Task: estimate the PBEsol+SOC result for tetragonal Ag<sub>3</sub>CaGa [I4mm] (cell parameters taken from BaAg<sub>3</sub>Ga).
Answer: electronic density of states near the Fermi level (within about 0.2 eV) 0.453 states/eV per atom

Q: What does r2SCAN-L give for Y3PdAg2 [P4/mmm] (at 1 GPa)?
A: The electronic density of states near the Fermi level (within about 0.2 eV) is 0.718 states/eV per atom.

Q: What does OFR2 give for rhombohedral AsZr [R3m]?
A: The electronic density of states near the Fermi level (within about 0.2 eV) is 0.271 states/eV per atom and the average Fermi velocity is 3.198 10⁵ m/s.

Q: What does r2SCAN+D3(BJ)-ATM+SOC give for rhombohedral Al<sub>2</sub>In<sub>3</sub>N<sub>3</sub>Sb<sub>2</sub> [R3m]?
A: The electronic density of states near the Fermi level (within about 0.2 eV) is 0.168 states/eV per atom.

Task: estimate the SCAN result for orthorhombic GePdY<sub>2</sub> [Amm2].
Answer: electronic density of states near the Fermi level (within about 0.2 eV) 0.493 states/eV per atom and average Fermi velocity 3.616 10⁵ m/s

Q: What does BEEF-vdW give for orthorhombic Ca<sub>2</sub>MgNi<sub>2</sub> [Immm]?
A: The electronic density of states near the Fermi level (within about 0.2 eV) is 0.507 states/eV per atom.

Task: estimate the DFT-r2SCAN result for orthorhombic CGe<sub>2</sub>Pb<sub>5</sub> [Pmm2].
Answer: electronic density of states near the Fermi level (within about 0.2 eV) 0.321 states/eV per atom

Task: estimate the DFT-PBEsol result for hexagonal Al<sub>6</sub>Y<sub>2</sub>Zr [P6/mmm] (cell parameters taken from Sc<sub>2</sub>ZrAl<sub>6</sub>).
Answer: electronic density of states near the Fermi level (within about 0.2 eV) 0.308 states/eV per atom

Q: What does DFT-HSE06 give for hexagonal GaGeZr<sub>6</sub> [P-6m2] (remark: doubtful)?
A: The electronic density of states near the Fermi level (within about 0.2 eV) is 0.453 states/eV per atom.

Task: estimate the DFT-PBEsol result for hexagonal CaGeRh<sub>3</sub>Si [P-6m2] (remark: doubtful).
Answer: electronic density of states near the Fermi level (within about 0.2 eV) 0.299 states/eV per atom

Q: What does DFT-r2SCAN give for cubic Al<sub>2</sub>BPt<sub>6</sub> [Fm-3m] (cell parameters taken from Rh<sub>6</sub>Al<sub>2</sub>B)?
A: The electronic density of states near the Fermi level (within about 0.2 eV) is 0.397 states/eV per atom.

Task: estimate the DFT-PBEsol result for Ge2SiC [P-4m2].
Answer: electronic density of states near the Fermi level (within about 0.2 eV) 0.069 states/eV per atom